Computed values

PBE run on Ga2AlSbAs2 (Imm2, No. 44) finished: theoretical band gap = 0.55 eV